Calculations on the process 1/2 Co<sub>2</sub>(CO)<sub>8</sub> (solid) → CoC<sub>4</sub>O<sub>4</sub> (gas) (P21/m phase, molecular solid, 4 formula units in each primitive cell) with PBE0-D4//rev-vdW-DF2 (remark: the same calculation in rev-vdW-DF2 missed its lab check on differences between like compounds) yield a vibrationless sublimation energy Δ<sub>sub</sub>E at 0 K of 109.0 kJ mol⁻¹ and a ΔH<sub>sub</sub>(298 K) of 102.0 kJ mol⁻¹.
With r²SCAN-D4//rev-vdW-DF2, we obtain for solid Mo(C5H4tBu)2Cl2 (molecular crystal, space group P21) (remark: the same calculation in rev-vdW-DF2 missed its lab check on differences between like compounds) a vibrationless sublimation energy Δ<sub>sub</sub>E at 0 K of 146.2 kJ mol⁻¹, a ΔH<sub>sub</sub>(298 K) of 140.4 kJ mol⁻¹ and a D4 dispersion contribution to the static sublimation energy of 77.4 kJ mol⁻¹.
Calculations on solid MgNb2(C2H6O)2(OEt)12 (C2H6O has SMILES CCO) (molecular crystal, space group P-1, 1 formula unit per primitive cell, an ordered model of a disordered crystal) with r²SCAN+rVV10//rev-vdW-DF2 (remark: the same calculation in rev-vdW-DF2 missed its lab check on differences between like compounds) yield a vibrationless sublimation energy Δ<sub>sub</sub>E at 0 K of 184.6 kJ mol⁻¹ and an enthalpy of sublimation at 298 K, estimated as the static sublimation energy minus 2RT of 179.7 kJ mol⁻¹.
With PBE0-D4//rev-vdW-DF2, we obtain for solid Ag(C8H23Si3)(C11H20N2) (C8H23Si3 has SMILES CC[Si-]([Si](C)(C)C)[Si](C)(C)C, C11H20N2 has SMILES CC(C)(C)n1[c-][n+](C(C)(C)C)cc1) (P-1 phase, molecular solid, 2 formula units in each primitive cell) (remark: the same calculation in rev-vdW-DF2 missed its lab check on differences between like compounds) a vibrationless sublimation energy Δ<sub>sub</sub>E at 0 K of 137.2 kJ mol⁻¹, a ΔH<sub>sub</sub>(298 K) of 133.4 kJ mol⁻¹ and a D4 dispersion contribution to the static sublimation energy of 148.3 kJ mol⁻¹.
With r²SCAN-D4//rev-vdW-DF2, we obtain for solid GeH4 (molecular crystal, space group P212121, 4 formula units per primitive cell) (remark: the same calculation in rev-vdW-DF2 missed its lab check on differences between like compounds) a vibrationless sublimation energy Δ<sub>sub</sub>E at 0 K of 17.4 kJ mol⁻¹, a ΔH<sub>sub</sub>(298 K) of 12.7 kJ mol⁻¹ and a D4 dispersion contribution to the static sublimation energy of 10.5 kJ mol⁻¹.
Calculations on solid Zr(C16H34N2O2)(OiPr)2 (C16H34N2O2 has SMILES CN(CCN(C)CC([O-])C(C)(C)C)CC([O-])C(C)(C)C) (molecular crystal, P-1 symmetry, primitive-cell Z = 2, hypothetical structure with the Ti analogue as template) with r²SCAN+rVV10//rev-vdW-DF2 (remark: the same calculation in rev-vdW-DF2 missed its lab check on differences between like compounds) yield a vibrationless sublimation energy Δ<sub>sub</sub>E at 0 K of 142.9 kJ mol⁻¹ and an enthalpy of sublimation at 298 K, estimated as the static sublimation energy minus 2RT of 138.0 kJ mol⁻¹.
With r²SCAN-D4//rev-vdW-DF2, we obtain for the sublimation Zn2(C7H12NS2)4(s) → Zn2(C7H12NS2)4(g) (C7H12NS2 has SMILES S=C([S-])N1CCCCCC1) (P21/c phase, molecular solid, 2 formula units in each primitive cell) (remark: the same calculation in rev-vdW-DF2 missed its lab check on differences between like compounds) a vibrationless sublimation energy Δ<sub>sub</sub>E at 0 K of 259.8 kJ mol⁻¹, an enthalpy of sublimation at 298 K, estimated as the static sublimation energy minus 2RT of 254.9 kJ mol⁻¹ and a D4 dispersion contribution to the static sublimation energy of 160.4 kJ mol⁻¹.
With rev-vdW-DF2, we obtain for the sublimation Ga2(C8H14BO)2(Me)4(s) → Ga2(C8H14BO)2(Me)4(g) (C8H14BO has SMILES [O-]B1C2CCCC1CCC2) (molecular crystal, space group Ibam, 2 formula units per primitive cell) (remark: this method missed its lab check on differences between like compounds; this functional's sublimation energies depend on the pseudopotentials) a vibrationless sublimation energy Δ<sub>sub</sub>E at 0 K of 144.8 kJ mol⁻¹, an enthalpy of sublimation at 298 K, estimated as the static sublimation energy minus 2RT of 139.9 kJ mol⁻¹, an energy cost of breaking up the lattice into free molecules without geometry relaxation of 146.9 kJ mol⁻¹ and a negative of the intramolecular strain energy in the crystal of -2.1 kJ mol⁻¹.
Calculations on solid Hf(C7H13N2)2(NMe2)2 (C7H13N2 has SMILES CN=C(C)C=C(C)[N-]C) (molecular crystal, P21/c symmetry, primitive-cell Z = 4, hypothetical structure with the Zr analogue as template) with r²SCAN-D4//rev-vdW-DF2 (remark: the same calculation in rev-vdW-DF2 missed its lab check on differences between like compounds) yield a vibrationless sublimation energy Δ<sub>sub</sub>E at 0 K of 120.9 kJ mol⁻¹, an enthalpy of sublimation at 298 K, estimated as the static sublimation energy minus 2RT of 115.9 kJ mol⁻¹ and a D4 dispersion contribution to the static sublimation energy of 84.7 kJ mol⁻¹.
Calculations on the sublimation Ga2(mmp)2(Me)4(s) → Ga2(mmp)2(Me)4(g) (molecular crystal, space group P21/c, 2 formula units per primitive cell, hypothetical packing copied from the In analogue) with r²SCAN+rVV10//rev-vdW-DF2 (remark: the same calculation in rev-vdW-DF2 missed its lab check on differences between like compounds) yield a vibrationless sublimation energy Δ<sub>sub</sub>E at 0 K of 124.7 kJ mol⁻¹ and a ΔH<sub>sub</sub>(298 K) of 119.8 kJ mol⁻¹.
Calculations on solid C22H49N3Si3 (SMILES C[Si](C)(C)N(C(=NC1CCCCC1)N([Si](C)(C)C)[Si](C)(C)C)C1CCCCC1) (P-1 phase, molecular solid, 2 formula units in each primitive cell) with PBE0-D4//rev-vdW-DF2 (remark: the same calculation in rev-vdW-DF2 missed its lab check on differences between like compounds) yield a vibrationless sublimation energy Δ<sub>sub</sub>E at 0 K of 116.8 kJ mol⁻¹, a ΔH<sub>sub</sub>(298 K) of 114.2 kJ mol⁻¹ and a D4 dispersion contribution to the static sublimation energy of 141.7 kJ mol⁻¹.
Calculations on the sublimation of VOF<sub>3</sub> (layered P21/c phase, primitive cell with Z = 4) with rev-vdW-DF2 (remark: this method missed its lab check on differences between like compounds; the volume may be wrong, to judge by measurements; this functional's sublimation energies depend on the pseudopotentials) yield a vibrationless sublimation energy Δ<sub>sub</sub>E at 0 K of 43.7 kJ mol⁻¹ and a ΔH<sub>sub</sub>(298 K) of 39.3 kJ mol⁻¹.
With PBE0-D4//rev-vdW-DF2, we obtain for solid C9H27ClGe4 (SMILES [CH3][Ge]([CH3])([CH3])[Ge]([Cl])([Ge]([CH3])([CH3])[CH3])[Ge]([CH3])([CH3])[CH3]) (molecular crystal, space group Pa-3, 8 formula units per primitive cell, hypothetical packing copied from the Si analogue) (remark: the same calculation in rev-vdW-DF2 missed its lab check on differences between like compounds) a vibrationless sublimation energy Δ<sub>sub</sub>E at 0 K of 96.1 kJ mol⁻¹, an enthalpy of sublimation at 298 K, estimated as the static sublimation energy minus 2RT of 91.2 kJ mol⁻¹ and a D4 dispersion contribution to the static sublimation energy of 104.2 kJ mol⁻¹.
With rev-vdW-DF2, we obtain for the sublimation Zn2(S2CNEt2)4(s) → Zn2(S2CNEt2)4(g) (P21/c phase, molecular solid, 2 formula units in each primitive cell) (remark: this method missed its lab check on differences between like compounds; this functional's sublimation energies depend on the pseudopotentials) a vibrationless sublimation energy Δ<sub>sub</sub>E at 0 K of 255.7 kJ mol⁻¹, a ΔH<sub>sub</sub>(298 K) of 251.5 kJ mol⁻¹, an energy cost of breaking up the lattice into free molecules without geometry relaxation of 268.8 kJ mol⁻¹ and a negative of the intramolecular strain energy in the crystal of -13.1 kJ mol⁻¹.
Calculations on solid Ga(PMe3)Cl3 (molecular crystal, P21/m symmetry, primitive-cell Z = 2, hypothetical structure with the Al analogue as template) with r²SCAN-D4//rev-vdW-DF2 (remark: the same calculation in rev-vdW-DF2 missed its lab check on differences between like compounds) yield a vibrationless sublimation energy Δ<sub>sub</sub>E at 0 K of 116.0 kJ mol⁻¹, a ΔH<sub>sub</sub>(298 K) of 111.2 kJ mol⁻¹ and a D4 dispersion contribution to the static sublimation energy of 46.6 kJ mol⁻¹.
With r²SCAN+rVV10//rev-vdW-DF2, we obtain for solid Sc(C5H7O3)3 (C5H7O3 has SMILES COC(=O)C=C(C)[O-]) (molecular crystal, P-1 symmetry, primitive-cell Z = 2, hypothetical structure with the Al analogue as template) (remark: the same calculation in rev-vdW-DF2 missed its lab check on differences between like compounds) a vibrationless sublimation energy Δ<sub>sub</sub>E at 0 K of 144.1 kJ mol⁻¹ and an enthalpy of sublimation at 298 K, estimated as the static sublimation energy minus 2RT of 139.1 kJ mol⁻¹.
With r²SCAN+rVV10//rev-vdW-DF2, we obtain for solid Co(tBu-amd)2 (molecular crystal, space group Aea2, 2 formula units per primitive cell) (remark: the same calculation in rev-vdW-DF2 missed its lab check on differences between like compounds) a vibrationless sublimation energy Δ<sub>sub</sub>E at 0 K of 135.4 kJ mol⁻¹ and a ΔH<sub>sub</sub>(298 K) of 129.5 kJ mol⁻¹.
Calculations on solid Co(C6H12N3S2)3 (C6H12N3S2 has SMILES CN(C)C(=S)N=C([S-])N(C)C) (molecular crystal, space group Pca21, 4 formula units per primitive cell) with rev-vdW-DF2 (remark: this method missed its lab check on differences between like compounds; this functional's sublimation energies depend on the pseudopotentials) yield a vibrationless sublimation energy Δ<sub>sub</sub>E at 0 K of 238.6 kJ mol⁻¹, a ΔH<sub>sub</sub>(298 K) of 231.5 kJ mol⁻¹, an energy cost of breaking up the lattice into free molecules without geometry relaxation of 255.6 kJ mol⁻¹ and a negative of the intramolecular strain energy in the crystal of -17.0 kJ mol⁻¹.
With rev-vdW-DF2, we obtain for solid Ga(C8H14NO)Cl2 (C8H14NO has SMILES CC([O-])=CC(C)=NC(C)C) (molecular crystal, space group P21/c, 4 formula units per primitive cell) (remark: this method missed its lab check on differences between like compounds; this functional's sublimation energies depend on the pseudopotentials) a vibrationless sublimation energy Δ<sub>sub</sub>E at 0 K of 117.8 kJ mol⁻¹, an enthalpy of sublimation at 298 K, estimated as the static sublimation energy minus 2RT of 112.9 kJ mol⁻¹, an energy cost of breaking up the lattice into free molecules without geometry relaxation of 122.9 kJ mol⁻¹ and a negative of the intramolecular strain energy in the crystal of -5.1 kJ mol⁻¹.
With r²SCAN+rVV10//rev-vdW-DF2, we obtain for solid Ge2H6S (SMILES [GeH3][S][GeH3]) (molecular crystal, space group Pbcn, 8 formula units per primitive cell, hypothetical packing copied from the Si analogue) (remark: the same calculation in rev-vdW-DF2 missed its lab check on differences between like compounds) a vibrationless sublimation energy Δ<sub>sub</sub>E at 0 K of 59.3 kJ mol⁻¹ and a ΔH<sub>sub</sub>(298 K) of 54.1 kJ mol⁻¹.
Calculations on the sublimation Zn2(C5Me5)2(s) → Zn2(C5Me5)2(g) (P-1 phase, molecular solid, 2 formula units in each primitive cell) with r²SCAN+rVV10//rev-vdW-DF2 (remark: the same calculation in rev-vdW-DF2 missed its lab check on differences between like compounds) yield a vibrationless sublimation energy Δ<sub>sub</sub>E at 0 K of 141.6 kJ mol⁻¹ and a ΔH<sub>sub</sub>(298 K) of 138.1 kJ mol⁻¹.
Calculations on the sublimation of Nb<sub>2</sub>Br<sub>10</sub> (molecular solid, P-1, 1 f.u. per primitive cell) with r²SCAN+rVV10//rev-vdW-DF2 (remark: the same calculation in rev-vdW-DF2 missed its lab check on differences between like compounds) yield a vibrationless sublimation energy Δ<sub>sub</sub>E at 0 K of 148.9 kJ mol⁻¹ and a ΔH<sub>sub</sub>(298 K) of 144.0 kJ mol⁻¹.
Calculations on the sublimation 1/2 Mg2(dmamp)2(acac)2(s) → MgC11H21NO3(g) (molecular solid, P-1, 1 f.u. per primitive cell) with r²SCAN+rVV10//rev-vdW-DF2 (remark: the same calculation in rev-vdW-DF2 missed its lab check on differences between like compounds) yield a vibrationless sublimation energy Δ<sub>sub</sub>E at 0 K of 203.3 kJ mol⁻¹ and a ΔH<sub>sub</sub>(298 K) of 197.6 kJ mol⁻¹.
Calculations on the sublimation MoOF4(s) → MoOF4(g) (chain structure, space group P21/c, 8 formula units per primitive cell) with r²SCAN+rVV10//rev-vdW-DF2 (remark: the same calculation in rev-vdW-DF2 missed its lab check on differences between like compounds) yield a vibrationless sublimation energy Δ<sub>sub</sub>E at 0 K of 82.5 kJ mol⁻¹ and a ΔH<sub>sub</sub>(298 K) of 77.7 kJ mol⁻¹.
Calculations on the sublimation 1/2 Cu2(C8H17N2O)2(s) → CuC8H17N2O(g) (C8H17N2O has SMILES COC(=NC(C)C)[N-]C(C)C) (P-1 phase, molecular solid, 4 formula units in each primitive cell) with rev-vdW-DF2 (remark: this method missed its lab check on differences between like compounds; this functional's sublimation energies depend on the pseudopotentials) yield a vibrationless sublimation energy Δ<sub>sub</sub>E at 0 K of 299.5 kJ mol⁻¹ and an enthalpy of sublimation at 298 K, estimated as the static sublimation energy minus 2RT of 294.5 kJ mol⁻¹.
With PBE0-D4//rev-vdW-DF2, we obtain for solid Ga2(C10H22N2O2)(iPr)4 (C10H22N2O2 has SMILES CC(C)(C)N([O-])CCN([O-])C(C)(C)C) (P21/c phase, molecular solid, 4 formula units in each primitive cell) (remark: the same calculation in rev-vdW-DF2 missed its lab check on differences between like compounds) a vibrationless sublimation energy Δ<sub>sub</sub>E at 0 K of 120.1 kJ mol⁻¹, an enthalpy of sublimation at 298 K, estimated as the static sublimation energy minus 2RT of 115.1 kJ mol⁻¹ and a D4 dispersion contribution to the static sublimation energy of 138.3 kJ mol⁻¹.
Calculations on solid Mn(C14H23)2 (C14H23 has SMILES CC(C)c1cc(C(C)C)c(C(C)C)[cH-]1) (molecular crystal, space group P-1, 1 formula unit per primitive cell) with PBE0-D4//rev-vdW-DF2 (remark: the same calculation in rev-vdW-DF2 missed its lab check on differences between like compounds) yield a vibrationless sublimation energy Δ<sub>sub</sub>E at 0 K of 117.2 kJ mol⁻¹, an enthalpy of sublimation at 298 K, estimated as the static sublimation energy minus 2RT of 112.3 kJ mol⁻¹ and a D4 dispersion contribution to the static sublimation energy of 149.7 kJ mol⁻¹.
With rev-vdW-DF2, we obtain for the sublimation 1/2 Ga2(mmp)2Cl4(s) → GaC5Cl2H11O2(g) (P21/c phase, molecular solid, 2 formula units in each primitive cell) (remark: this method missed its lab check on differences between like compounds; this functional's sublimation energies depend on the pseudopotentials) a vibrationless sublimation energy Δ<sub>sub</sub>E at 0 K of 147.8 kJ mol⁻¹ and a ΔH<sub>sub</sub>(298 K) of 142.0 kJ mol⁻¹.
Calculations on bulk solid Mg(C<sub>7</sub>H<sub>17</sub>N)(C<sub>5</sub>H<sub>5</sub>)<sub>2</sub> (C<sub>7</sub>H<sub>17</sub>N structure in SMILES: CC(C)C(N)C(C)C) (C2/c phase, molecular solid, 4 formula units in each primitive cell) with PBE0-D4//rev-vdW-DF2 (remark: the same calculation in rev-vdW-DF2 missed its lab check on differences between like compounds) yield a vibrationless sublimation energy Δ<sub>sub</sub>E at 0 K of 115.2 kJ mol⁻¹, an enthalpy of sublimation at 298 K, estimated as the static sublimation energy minus 2RT of 110.2 kJ mol⁻¹ and a D4 dispersion contribution to the static sublimation energy of 109.9 kJ mol⁻¹.
With rev-vdW-DF2, we obtain for the sublimation of Mn<sub>2</sub>(CO)<sub>10</sub> (C2/c phase, molecular solid, 2 formula units in each primitive cell) (remark: this method missed its lab check on differences between like compounds; this functional's sublimation energies depend on the pseudopotentials) a vibrationless sublimation energy Δ<sub>sub</sub>E at 0 K of 83.6 kJ mol⁻¹, a ΔH<sub>sub</sub>(298 K) of 78.8 kJ mol⁻¹, an energy cost of breaking up the lattice into free molecules without geometry relaxation of 91.4 kJ mol⁻¹ and a negative of the intramolecular strain energy in the crystal of -7.8 kJ mol⁻¹.
Calculations on solid Y(C8H17N2)3 (C8H17N2 has SMILES CC[N-]C(C)=NC(C)(C)C) (molecular crystal, space group P21/c, 4 formula units per primitive cell, hypothetical packing copied from the Gd analogue) with rev-vdW-DF2 (remark: this method missed its lab check on differences between like compounds; this functional's sublimation energies depend on the pseudopotentials) yield a vibrationless sublimation energy Δ<sub>sub</sub>E at 0 K of 154.0 kJ mol⁻¹, an enthalpy of sublimation at 298 K, estimated as the static sublimation energy minus 2RT of 149.1 kJ mol⁻¹, an energy cost of breaking up the lattice into free molecules without geometry relaxation of 162.0 kJ mol⁻¹ and a negative of the intramolecular strain energy in the crystal of -7.9 kJ mol⁻¹.
With r²SCAN+rVV10//rev-vdW-DF2, we obtain for solid Zn(tmeda)(OAc)2 (C2/c phase, molecular solid, 2 formula units in each primitive cell) (remark: the same calculation in rev-vdW-DF2 missed its lab check on differences between like compounds; the molecule's bonding changes as it leaves the crystal) a vibrationless sublimation energy Δ<sub>sub</sub>E at 0 K of 142.8 kJ mol⁻¹ and an enthalpy of sublimation at 298 K, estimated as the static sublimation energy minus 2RT of 137.8 kJ mol⁻¹.